Computed values

1. amorphous In-Ga-O with In:Ga = 1:5, O atom (neighbours Ga at 1.80 Å (which has 4 O), Ga at 1.98 Å (5 O), In at 2.19 Å (4 O); 2.37 Å from the defect) at an O vacancy with one H 2.8 Å away (charge 0; as H on metal; the missing O was bonded to 1 In and 2 Ga; the metals nearest to the vacant site are Ga at 2.1 Å, In at 2.2 Å, Ga at 2.6 Å, In at 2.8 Å and Ga at 3.2 Å): LAK on r2SCAN geometries (remark: a learned potential made the glass; this form is never the stable one in HSE06) atomic s spin population ρ$_s$ in the PAW sphere 0.004 electrons, p spin population ρ$_p$ inside the atom's PAW sphere 0.062 electrons
2. low-density amorphous InGaZnO$_4$ (5.53 g/cm³), O atom (neighbours Ga at 1.83 Å (which has 4 O), Zn at 1.98 Å (4 O), Zn at 1.99 Å (4 O), In at 2.35 Å (6 O); 3.59 Å from the defect) at an O vacancy holding one H (charge 0; as H on metal; the missing O was bonded to 1 Ga and 2 Zn; nearest metals Zn at 1.6 Å, Zn at 1.8 Å, Ga at 2.2 Å, Zn at 3.3 Å and Ga at 3.3 Å): HSE06 on r2SCAN geometries (remark: a learned potential made the glass; this form is never the stable one in HSE06) atomic s spin population ρ$_s$ in the PAW sphere 0.005 electrons, p spin population ρ$_p$ inside the atom's PAW sphere 0.035 electrons